DFT results

At the HSE level, selenium substituting for oxygen (SeO) in monoclinic zirconium oxide (charge -1, spin 1/2, on the O site with 3 Zr at a mean 2.09 Å, about C1 symmetry, nucleus: Zr with 6 O at 2.14 to 2.27 Å and 1 Se at 2.49 Å, with the most spin) (remark: hardly checked against measurements for such a metal; much of the isotropic part may be the PAW potential's error; the isotropic part is numerically unsure by about 3 MHz; the orbital term is left out, and may be large; the isotropic part lacks core polarization) shows a ⁹¹Zr principal hyperfine coupling constant of smallest magnitude of 39.4 MHz, a zirconium-91 principal hyperfine coupling (intermediate in magnitude) of 56.6 MHz and a largest-magnitude principal value of the ⁹¹Zr hyperfine tensor of 78.9 MHz. According to HSE, Ge on Si's site next to Zr on Si's site in alpha-quartz SiO2 (P3221) (charge -1, spin 1/2, about C1 symmetry, nucleus: Zr with 5 O at 1.92 to 2.57 Å, part of the defect, 3.15 Å from the atom with the most spin) (remark: a lower, rearranged state exists; the isotropic part is numerically unsure by about 3 MHz; the isotropic part lacks core polarization) has a ⁹¹Zr principal hyperfine coupling constant of smallest magnitude of -2.46 MHz, a zirconium-91 principal hyperfine coupling (intermediate in magnitude) of -2.71 MHz and a largest-magnitude principal value of the ⁹¹Zr hyperfine tensor of -3.46 MHz. At the HSE level, phosphorus substituting for silicon (PSi) in zirconium orthosilicate (I41/amd) (charge -2, spin 1/2, about C1 symmetry, nucleus: Zr with 8 O at 2.10 to 2.34 Å, 3.1 Å from the atom with the most spin) (remark: this charge is never the stable one; the isotropic part is numerically unsure by about 3 MHz; the isotropic part lacks core polarization) shows a ⁹¹Zr principal hyperfine coupling constant of smallest magnitude of 4.69 MHz, a zirconium-91 principal hyperfine coupling (intermediate in magnitude) of 7.62 MHz and a largest-magnitude principal value of the ⁹¹Zr hyperfine tensor of 9.22 MHz.